Computed values

According to r²SCAN, Fe2VS4 (Cm, #8) has an energy of formation of -0.76 eV/atom.

At the r²SCAN level, Sc2AlB6 (P6/mmm, #191) shows an energy of formation of -0.63 eV/atom.

According to r²SCAN, SrPd2In (P63/mmc, #194) has an energy of formation of -0.69 eV/atom.

According to r²SCAN, Pb2AlSnS5 (Cmc21, #36) has an energy of formation of -0.75 eV/atom.

According to r²SCAN, Au7Zn2Ga2 (Imm2) has an energy of formation of -0.12 eV/atom.

At the r²SCAN level, LaMgAgAl (F-43m, #216) shows an energy of formation of -0.29 eV/atom.

According to r²SCAN, CaGdNi2Zn (Imm2, #44) has an energy of formation of -0.28 eV/atom.

According to r2SCAN+rVV10, Y8Ge3Te4Se (R-3m, #166) has an energy of formation of -1.57 eV/atom.

According to r2SCAN+U, Ac3NpO7 (Cmcm) has an energy of formation of -3.69 eV/atom.

According to r²SCAN, Ru5CuSi4 (P4/mmm) has an energy of formation of -0.48 eV/atom.

According to r²SCAN, Hf4Ru3Rh (Pmmm, #47) has an energy of formation of -0.86 eV/atom.

According to r²SCAN, Ta4W3Ir (Pmmm) has an energy of formation of -0.27 eV/atom.